Simulation summary

compound  case  functional  remark  result
the reaction Cu(cod)* → Cu* + cod* on Al-terminated θ-CuAl2(001)  cod: 1,5-cyclooctadiene  harmonic transition-state theory on rev-vdW-DF2  this method missed its lab check on barriers; the surface itself rearranges; the saddle has no imaginary mode on a rigid slab  lg(k_rev/s⁻¹) at 300 °C, site-normalised, unit coverages 7.8
bond cleavage in MoO(NH)(OH)Cl2* yielding Mo(NH)(OH)Cl2* and O* on the Mo/N-terminated (001) facet of β-phase Mo2N  -  harmonic transition-state theory on optB88-vdW//rev-vdW-DF2  the same calculation in rev-vdW-DF2 missed its lab check on barriers; the program warned about an electronic state  lg(k_rev/s⁻¹) at 300 °C, site-normalised, unit coverages 0.0
the reaction Ti(C2H5)Br3* + H* → TiBr3* + C2H6* on Al-terminated γ-TiAl(110)  -  harmonic transition-state theory on RPBE//rev-vdW-DF2  may include the slab's own magnetism; a much lower path may exist  lg(k_rev/s⁻¹) at 300 °C, site-normalised, unit coverages -2.5
Si2H6(ads) → 2 SiH3(ads) on Mo5Si3(110) with Si termination  -  harmonic transition-state theory on optB88-vdW//rev-vdW-DF2  the same calculation in rev-vdW-DF2 missed its lab check on barriers; it probably has a faster way to split; a reactant or product has no intact minimum  lg(k_rev/s⁻¹) at 300 °C, site-normalised, unit coverages -3.9
Si–H bond scission in adsorbed SiH on Rh(211) with a Si precoverage of 20.6 × 10^14 cm⁻²  slab cell with a surface area of 1.07 nm²  harmonic transition-state theory on rev-vdW-DF2  this method missed its lab check on clean surfaces' barriers; the surface itself rearranges; the layer rearranges into a lower form than its reference; an adsorbed state may be short-lived; the layer has a lower arrangement that the search missed; the barrier may be too high, as the path starts above the reactants' lowest state; counts from the reactant's rearranged layer; the top may be too high, as its layer is in a higher form than the reactant's; a lower path, on which other bonds change too, may exist  lg(k_rev/s⁻¹) at 300 °C, site-normalised, unit coverages 3.8
WOCl4* + H* → WOCl3* + HCl* on Si-terminated tetragonal WSi2(112)  -  harmonic transition-state theory on rev-vdW-DF2  this method missed its lab check on barriers; the surface itself rearranges; the saddle is only one stage's, and another may be higher; a lower path, on which other bonds change too, may exist; the barrier may be far too high, as the path may not begin at the reactant's lowest pose; DFT didn't follow the whole path  lg(k_rev/s⁻¹) at 300 °C, site-normalised, unit coverages 0.4
Zn(C2H5)* + RuOF4* → Zn(C2H5)F* + RuOF3* on Ru(0001)  -  harmonic transition-state theory on optB88-vdW//rev-vdW-DF2  the same calculation in rev-vdW-DF2 missed its lab check on barriers  lg(k_rev/s⁻¹) at 300 °C, site-normalised, unit coverages 8.5
scission of surface-bound CH3OH into surface-bound CH3 and OH on Mo(110) predosed with F to 7.1 atoms/nm²  slab cell with a surface area of 1.12 nm²  harmonic transition-state theory on r²SCAN+rVV10//rev-vdW-DF2  the same calculation in rev-vdW-DF2 missed its lab check on clean surfaces' barriers; the layer rearranges into a higher form than its reference, and a lower one may exist; the barrier may be too high, as the path starts above the reactants' lowest state  lg(k_rev/s⁻¹) at 300 °C, site-normalised, unit coverages -11.4
the reaction SiH3CH3* → SiH2CH3* + H* on Si-terminated C54-TiSi2(111)  -  harmonic transition-state theory on RPBE//rev-vdW-DF2  only an estimate, as no saddle converged  lg(k_rev/s⁻¹) at 300 °C, site-normalised, unit coverages 9.1; log10 of the reactive sticking probability at 300 °C -6.4
reaction star-C4* → CCC* + C* on Co/Si-terminated CoSi(100)  star-C4: three bare carbon atoms around a fourth  harmonic transition-state theory on rev-vdW-DF2  this method missed its lab check on barriers; the surface itself rearranges  lg(k_rev/s⁻¹) at 300 °C, site-normalised, unit coverages 1.6
*Al(N(CH3)2)3 + *RhF6 → *Al(N(CH3)2)3F + *RhF5 step over the Al–Rh-terminated RhAl (110) facet  -  harmonic transition-state theory on rev-vdW-DF2  this method missed its lab check on barriers; the path may rise further; only an estimate, as no saddle converged; further bonds break past the saddle  lg(k_rev/s⁻¹) at 300 °C, site-normalised, unit coverages -18.6
formation of Al(CH3CH(CH2)CH3)(Me-amd)* and CH3CH(CH2)CH3* from the surface-bound amidinate complex Al(CH3CH(CH2)CH3)2(Me-amd) on the Al/Ni-terminated (110) facet of NiAl  Me-amd: N,N'-dimethylacetamidinate  harmonic transition-state theory on RPBE//rev-vdW-DF2  -  lg(k_rev/s⁻¹) at 300 °C, site-normalised, unit coverages 4.6; log10 of the reactive sticking probability at 300 °C -16.8
CHCC(ads) → CH(ads) + C2(ads) on TaSi2(10-12) with Si termination  -  harmonic transition-state theory on optB88-vdW//rev-vdW-DF2  the same calculation in rev-vdW-DF2 missed its lab check on barriers  lg(k_rev/s⁻¹) at 300 °C, site-normalised, unit coverages 3.7
Al(CH3)2BrCl* + TiBr3* → Ti(CH3)Br3* + Al(CH3)BrCl* on Al3Ti(110) (Al termination)  -  harmonic transition-state theory on r²SCAN+rVV10//rev-vdW-DF2  the same calculation in rev-vdW-DF2 missed its lab check on barriers; the saddle is only one stage's, and another may be higher; DFT didn't follow the whole path  lg(k_rev/s⁻¹) at 300 °C, site-normalised, unit coverages -1.0
the reaction SiF3I* → SiF2I* + F* on Ni-terminated δ-Ni2Si(100) (axes b < a < c)  -  harmonic transition-state theory on optB88-vdW//rev-vdW-DF2  the same calculation in rev-vdW-DF2 missed its lab check on barriers; a bond is so stretched that an adsorbate may be little more than its pieces; DFT didn't follow the whole path  lg(k_rev/s⁻¹) at 300 °C, site-normalised, unit coverages -1.4
reaction Cu(CF3C(O)CC(CF3)O)(vtms)* → Cu(vtms)* + CF3C(O)CC(CF3)O* on Cu(111)  vtms: vinyltrimethylsilane, SiC5H12  harmonic transition-state theory on r²SCAN+rVV10//rev-vdW-DF2  the same calculation in rev-vdW-DF2 missed its lab check on barriers; a lower minimum than the products' lies just after the saddle; no saddle was found on the path  lg(k_rev/s⁻¹) at 300 °C, site-normalised, unit coverages 13.1
SiCH2CHCH2* dissociation to CH2CHCH2* and Si* on NiSi(111) with mixed Ni/Si termination  -  harmonic transition-state theory on RPBE//rev-vdW-DF2  -  lg(k_rev/s⁻¹) at 300 °C, site-normalised, unit coverages 5.6
Si3H8(a) + Cl(a) → SiH3SiH2SiH2(a) + HCl(a) reaction on the Si-terminated (10-11) slab of hexagonal MoSi2  -  harmonic transition-state theory on rev-vdW-DF2  this method missed its lab check on barriers; a bond is so stretched that an adsorbate may be little more than its pieces; a lower path, on which other bonds change too, may exist  lg(k_rev/s⁻¹) at 300 °C, site-normalised, unit coverages 0.4
AlI3(a) → AlI2(a) + I(a) on CoAl(110)-Al/Co  -  harmonic transition-state theory on r²SCAN+rVV10//rev-vdW-DF2  the same calculation in rev-vdW-DF2 missed its lab check on barriers; a bond is so stretched that an adsorbate may be little more than its pieces; it probably has a faster way to split; the slab's lower magnetic state isn't used  lg(k_rev/s⁻¹) at 300 °C, site-normalised, unit coverages 5.3
elementary step Si2Cl6* + * → SiCl2SiCl3* + Cl* on NiSi2(111) with Si termination  -  harmonic transition-state theory on RPBE//rev-vdW-DF2  -  lg(k_rev/s⁻¹) at 300 °C, site-normalised, unit coverages -4.3; log10 of the reactive sticking probability at 300 °C -18.0
elementary step O2_ads → 2 O_ads at the Si-terminated NbSi2(10-12) surface  -  harmonic transition-state theory on optB88-vdW//rev-vdW-DF2  the same calculation in rev-vdW-DF2 missed its lab check on barriers; the surface itself rearranges; it probably has a faster way to split; no saddle, as the path falls straight to the products  lg(k_rev/s⁻¹) at 300 °C, site-normalised, unit coverages -32.6
surface reaction SiH3F* → SiH3* + F* on the Si-terminated PtSi(011) surface (axes b < a < c)  -  harmonic transition-state theory on RPBE//rev-vdW-DF2  -  lg(k_rev/s⁻¹) at 300 °C, site-normalised, unit coverages -6.5; log10 of the reactive sticking probability at 300 °C -11.4
IrCl3 + H → IrCl2 + HCl reaction with all species adsorbed on Ir(111)  -  harmonic transition-state theory on RPBE//rev-vdW-DF2  a bond is so stretched that an adsorbate may be little more than its pieces; only an estimate, as no saddle converged  lg(k_rev/s⁻¹) at 300 °C, site-normalised, unit coverages 10.2
the reaction WO((CH3)3CN)* → W((CH3)3CN)* + O* on W(110)  -  harmonic transition-state theory on optB88-vdW//rev-vdW-DF2  the same calculation in rev-vdW-DF2 missed its lab check on barriers; a bond is so stretched that an adsorbate may be little more than its pieces; a ligand is bound by another atom than usual; the saddle has no imaginary mode on a rigid slab; the barrier may be too low, as DFT didn't follow the whole path  lg(k_rev/s⁻¹) at 300 °C, site-normalised, unit coverages 1.2